Compound, Case, Method, Remark, Result
α-cristobalite SiO₂(101) with 4.9 single Si-OH groups per nm², "reaction Ru(chd)(CO)3 → Ru(chd)(CO)2* + CO (neutral ligand's displacement; chd = 1,3-cyclohexadiene), surface supercell of 1.63 nm²", r2SCAN+rVV10, -, "d(Ru–O) at the TS (bond formed) 2.66 Å; TS bond length of the Ru–C bond that is cleaved 2.72 Å; lower bound on ν‡ (imaginary mode, absolute value) 88 1/cm"
"OH- and NH-terminated β-Si₃N₄(0001) (6.0 OH/nm², 6.0 NH/nm²)", "reaction RuCpEt(CO)2 → Ru(C5H5)Et(CO)* + CO (RuCpEt(CO)2 = dicarbonyl(cyclopentadienyl)(ethyl)ruthenium), supercell area of 1.50 nm²", r2SCAN+rVV10, the slab has a lower form, dTS(Ru–O) of the bond formed in the reaction 2.50 Å; dTS(Ru–C) of the bond cleaved in the reaction 2.54 Å; lower limit on the imaginary-mode wavenumber at the TS 99 1/cm
a-TiO₂ slab with 4.1 surface OH per nm², "reaction Ru(chd)(CO)3 → Ru(chd)(CO)2* + CO (Ru(chd)(CO)3 = tricarbonyl(1,3-cyclohexadiene)ruthenium), supercell area of 1.46 nm²", r2SCAN+rVV10, one patch of a glass that a learned potential made, dTS(Ru–O) of the bond formed in the reaction 2.65 Å; dTS(Ru–C) of the bond cleaved in the reaction 2.81 Å; lower limit on the imaginary-mode wavenumber at the TS 111 1/cm
bare Ru(0001), "reaction RuO4 → RuO3* + O*, 1.01 nm² cell", r2SCAN+rVV10, other bonds change too, dTS(Ru–O) of the bond cleaved in the reaction 2.31 Å; lower limit on the imaginary-mode wavenumber at the TS 70 1/cm; ΔE_ZPE of the transition state with respect to the isolated reactants -0.04 eV